First-principles data

Within HISS, interstitial H near the interface of SiO2 on the polar faces of GaN (z = 2.2 Å into the GaN from interface 2, GaN N face (000-1) against SiO2, coordination 1 N (q = +1) and 3 Ga (q = -1)) (remark: one site in one model; a metastable level in HSE06; the same calculation in HSE06 missed its lab check) is found to have a transition level above valence band of GaN (0/-1) of 2.05 eV.
Within HISS, a near-interface H interstitial at Al2O3 on GaN(0001) (z = 5.1 Å into the GaN from interface 2, GaN N face (000-1) against Al2O3, coordination 1 N (q = +1) and 3 Ga (q = -1)) (remark: one site in one model; one charge is only metastable; the same calculation in HSE06 missed its lab check) is found to have a transition level above valence band of GaN (+1/0) of 4.31 eV.